Computed values

OH-terminated amorphous HfO2 (6.7 OH nm⁻²), reaction O-H* + HfCl4 → O-HfCl3* + HCl, 1.19 nm² supercell / r2SCAN+rVV10 (remark: one patch of a glass that a learned potential made) / Hf–O bond length of the newly formed bond in the product: 1.88 Å
amorphous SiO2 with a methylated surface, used as a model of SiOCH, having 2.8 Si-CH3 and 1.4 OH per square nanometer, reaction O-H* + Hf(MeCp)2Me(OMe) → O-Hf(MeCp)2Me* + MeOH (Hf(MeCp)2Me(OMe) = methoxo(methyl)bis(methylcyclopentadienyl)hafnium), 1.45 nm² supercell / r2SCAN+rVV10 (remark: one patch of a glass that a learned potential made; the slab may have a lower form) / Hf–O bond length of the newly formed bond in the product: 1.99 Å